Computed values

Task: estimate the OFR2 result for Ti6Al3C2N (space group Cm, No. 8) (+2.4% biaxial strain in the (010) plane).
Answer: volume 14.0 Å³ per atom

Task: estimate the GFN1-xTB (tight binding) result for AlB3N4 (space group P-43m, No. 215) (at 4 GPa).
Answer: volume 7.1 Å³ per atom

Task: estimate the DFT (PBEsol) result for ReCrB2 (space group Amm2, No. 38).
Answer: volume 9.0 Å³ per atom

Q: What does rVV10 give for W3MoS4Te4 (space group P3m1, No. 156)?
A: The volume is 22.3 Å³ per atom.